DFT results

At the Boltzmann equation in PET-MAD, on a structure that the potential relaxed and DFT didn't level, trigonal GeSe₂₄Sn₁₁ [No. 164] (temperature: 300) shows an average κL at 300 K (MLIP, BTE) of 2.88 W/m-K, a κL,avg (300 K, isotopically pure, BTE, MLIP) of 3.00 W/m-K, a mean relative phonon linewidth at 300 K (BTE, machine-learning potential) of 1.90 %, a 4ph share of the total scattering rate of heat-carrying phonons at 300 K (phonon BTE with an ML potential) of 6.0 % and a cutoff MFP giving half of the total lattice thermal conductivity at 300 K by the BTE with a machine-learned force field of 77.9 nm. According to Boltzmann equation in PET-MAD, on a structure that the potential relaxed and DFT didn't, hexagonal Cu₃Mg₂O₆Sb [No. 193] (temperature: 300, grain: 50) has an average κL at 300 K (MLIP, BTE) of 17.81 W/m-K, a κL,avg (300 K, isotopically pure, BTE, MLIP) of 18.53 W/m-K, a mean relative phonon linewidth at 300 K (BTE, machine-learning potential) of 1.04 %, a relative weight of the Wigner coherence term in κ_lat at 300 K (BTE with an ML interatomic potential) of 2.11 %, a 4ph share of the total scattering rate of heat-carrying phonons at 300 K (phonon BTE with an ML potential) of 6.9 % and a cutoff MFP giving half of the total lattice thermal conductivity at 300 K by the BTE with a machine-learned force field of 70.6 nm. According to Boltzmann equation in PET-OMat, on a structure that the potential relaxed and DFT didn't, PbCuGe2O6 [Pbca] (temperature: 300) has an average κL at 300 K (MLIP, BTE) of 1.03 W/m-K, a highest principal lattice thermal conductivity at 300 K from the Peierls–Boltzmann equation with a machine-learned force field of 1.40 W/m-K, a lattice contribution to the thermal conductivity at 300 K, minimized over direction (Boltzmann equation, ML interatomic potential) of 0.71 W/m-K, a lattice thermal conductivity anisotropy ratio κ_max/κ_min at 300 K (BTE, machine-learned potential) of 1.96, a κL,avg (300 K, isotopically pure, BTE, MLIP) of 1.04 W/m-K and a mean relative phonon linewidth at 300 K (BTE, machine-learning potential) of 4.82 %. At the Boltzmann equation in PET-MAD, on a structure that the potential relaxed and DFT didn't level, orthorhombic Ga₃GeMgN₅ [No. 20] (temperature: 300) shows an average κL at 300 K (MLIP, BTE) of 87.79 W/m-K, a highest principal lattice thermal conductivity at 300 K from the Peierls–Boltzmann equation with a machine-learned force field of 95.09 W/m-K, a lattice contribution to the thermal conductivity at 300 K, minimized over direction (Boltzmann equation, ML interatomic potential) of 75.31 W/m-K, a lattice thermal conductivity anisotropy ratio κ_max/κ_min at 300 K (BTE, machine-learned potential) of 1.26, a κL,avg (300 K, isotopically pure, BTE, MLIP) of 96.97 W/m-K and a mean relative phonon linewidth at 300 K (BTE, machine-learning potential) of 0.34 %.